Q: What does harmonic transition-state theory on rev-vdW-DF2 give for the surface reaction Me-amd(ads) + N2H4(ads) → HMe-amd(ads) + NH2NH(ads) on Ru(10-15) (HMe-amd: N,N'-dimethylacetamidine, Me-amd: N,N'-dimethylacetamidinate) (remark: this method missed its lab check on barriers)?
A: The log10 k<sub>fwd</sub> (s⁻¹ per site, unit coverages) at 200 °C is 3.1, the log10 k<sub>fwd</sub> (s⁻¹ per site, unit coverages) at 300 °C is 4.5, the log10 k<sub>fwd</sub> (s⁻¹ per site, unit coverages) at 400 °C is 5.5 and the log10 of the reverse rate constant in s⁻¹ at 300 °C, per site at unit coverages is 5.2.

Task: estimate the harmonic transition-state theory on r2SCAN+rVV10//rev-vdW-DF2 result for the reaction Mo(acac)2* → Mo(acac)* + acac* on Mo(110) (acac: acetylacetonate) (remark: the same calculation in rev-vdW-DF2 missed its lab check on barriers; only an estimate, as no saddle converged).
Answer: log10 of the rate constant of the forward reaction in s⁻¹ at 200 °C -8.2, log10 of the rate constant of the forward reaction in s⁻¹ at 300 °C -4.4, log10 of the rate constant of the forward reaction in s⁻¹ at 400 °C -1.7 and log10 of the reverse rate constant in s⁻¹ at 300 °C, per site at unit coverages -0.9